Computed values

| formula | space group | theory | remark | result |
|---|---|---|---|---|
| K2Pt2Sn(001) surface | Immm | GGA-PBE | - | γ_surf 0.20 J/m² |
| Rh2Ir2Pt | C2/m | r²SCAN | - | ΔE vs. competing phases 38 meV per atom; density of states at the Fermi level 1.15 per eV per atom |
| PbMg2I6 | P-31m | DD-RSH-CAM with spin-orbit coupling | - | computed minimum direct energy gap less the fundamental gap with the dielectric-dependent range-separated hybrid DD-RSH-CAM 0.08 eV |
| B-doped diamond (C) grown at 1700 °C with a dopant concentration of 10^19.3 cm⁻³ | - | VASP (PBEsol) | an upper limit | log10 of the compensating charge density in cm⁻³ 12 |